First-principles data

EAM (force field) gives Fe6Co6PtNi (P4mm) (+1.5% uniaxial strain along [100]) an energy relative to the unstrained cell of 0.581 meV/atom and a uniaxial stress, positive in tension of 1.065 GPa.

PET-MAD-S 1.6 (machine-learned potential) gives GaVC2 (P3m1) (+3.6% biaxial strain in the (0001) plane, other dimensions held) an energy relative to the unstrained cell of 40.68 meV/atom and a mean in-plane stress, positive in tension of 13.86 GPa.